According to HSE06 on r2SCAN geometries, an O atom (bonded to 2 In, 1 Ga and 1 Zn; 3.29 Å from the defect) at an O vacancy (charge +2; the missing O was bonded to 2 In and 1 Zn; nearest metals Zn at 2.1 Å, In at 2.2 Å, In at 2.3 Å, In at 3.3 Å and Zn at 3.5 Å) in amorphous InGaZnO_x (In/Ga/Zn molar ratio 2/1/3) (remark: such values missed their lab check; a learned potential made the glass; the sign means little, as η is near 1) has a quadrupole coupling C_Q of ¹⁷O of 3.71 MHz. According to transition-state theory on r2SCAN+rVV10, the reaction MoOF4 → MoOF3* + F* (opening one of the surface's Si-N bonds) on amorphous Si₃N₄ surface with 4.3 NH₂ nm⁻² and 4.3 NH nm⁻² (1.16 nm² cell, gas at 10 Pa) (remark: this method missed its lab check on sticking probabilities; an electron probably moves on adsorption; its edge-sharing tetrahedra may be unusually reactive; one patch of a glass that a learned potential made; the product can fall back, so it assumes a further step that takes 1 s; the slab has a lower form) has a log10 of the net rate per site in s⁻¹, ignoring competing reactions (150 °C) of 2.0, a log10 of the net rate per site in s⁻¹, ignoring competing reactions (250 °C) of 1.6, a log10 of the net rate per site in s⁻¹, ignoring competing reactions (350 °C) of 0.0 and a log10 of the net rate per site in s⁻¹, ignoring competing reactions (450 °C) of -1.8. According to r2SCAN-D4/SMD//B3LYP-D4, the wet-etch step in which liquid water breaks the Si-H bond of the silicon model cluster Si(SiH₃)(OH)₂-H (3 further explicit waters, in pure water, associative path) (remark: this method missed its lab check) has a Gibbs energy barrier at 25 °C (largest rise from the reactants or any minimum reached first) of 74.3 kJ/mol and a log10 of the Eyring rate per bond in s⁻¹ (25 °C, in pure water) of -0.2. At the r2SCAN level, the Si(Hf)–Ti(Hf) center in monoclinic HfO₂ in No. 14 (charge 0, C1 symmetry, atom: the defect's Si, with 4 O as neighbours) shows an on-site force constant (stiffest axis, with all other atoms held) of 40.1 eV/Å², an on-site force constant (middle axis, with all other atoms held) of 37.7 eV/Å² and an on-site force constant (softest axis, with all other atoms held) of 25.7 eV/Å². According to B2GP-PLYP-D3(BJ)//ωB97X-D3(BJ), gaseous SnMeI2 (name: diiodo(methyl)tin) (remark: not checked against measurements; probably a little low, as the bonds to iodine come out too short) has a vertical electron affinity of 2.43 eV and an anion vertical detachment energy of 3.48 eV. At the RPBE//rev-vdW-DF2 level, the dissociation of adsorbed SiH₂F into adsorbed SiH₂ and F on Mo(321) shows an activation barrier from the adsorbed reactant of 0.71 eV. At the HSE06 level, interstitial Fe in alpha-quartz SiO2 in P3221 (charge +1, spin 3/2, about C2 symmetry, nucleus: Si with 4 O at 1.60 to 1.65 Å, 3.25 Å from the atom with the most spin, mean of 2 alike) shows a net spin on the atom (in its Voronoi cell) of 0.001 electrons. At the r2SCAN level, C(O) in β-Ga₂O₃ (on the O site with 3 Ga neighbours at a mean 1.91 Å, net spin 1 μB at charge +3 and 0 μB at charge +2, in a metastable form at charge +3) (remark: it has rearranged away from the named sites; one charge is never the lowest (negative U); the host also self-traps holes; such barriers missed their lab check, and real ones can be far lower) shows a classical capture barrier from the configuration-coordinate curves (hole capture at charge +2) of 0.03 eV and a Marcus capture barrier (hole capture at charge +2) of 0.03 eV.